{"compound": "monoclinic ZrO2", "system": "hafnium incorporated on the zirconium sublattice neighboring tantalum incorporated on the zirconium sublattice, charge 0, spin 1/2, about C1 symmetry, nucleus: O with 3 Zr at 2.17 to 2.25 Å and 1 Ta at 2.23 Å, 2.23 Å from the atom with the most spin", "method": "r2SCAN on HSE06 geometries", "remark": "in a test radical the isotropic part was over 25% off the all-electron value", "isotropic hyperfine interaction with the oxygen-17 nucleus [MHz]": 0.27, "electron–nuclear dipolar coupling constant T for ¹⁷O (A∥ = A_iso + 2T) [MHz]": -1.52}
{"compound": "ferroelectric orthorhombic HfO2", "system": "tantalum incorporated on the hafnium sublattice neighboring zirconium incorporated on the hafnium sublattice, charge -1, spin 1, about C1 symmetry, nucleus: O with 2 Hf at 2.08 to 2.09 Å and 1 Ta at 2.12 Å, 2.12 Å from the atom with the most spin", "method": "r2SCAN on HSE06 geometries", "remark": "the electron may be partly the host's own; in a test radical the isotropic part was over 25% off the all-electron value", "isotropic hyperfine interaction with the oxygen-17 nucleus [MHz]": 0.04, "electron–nuclear dipolar coupling constant T for ¹⁷O (A∥ = A_iso + 2T) [MHz]": 0.95}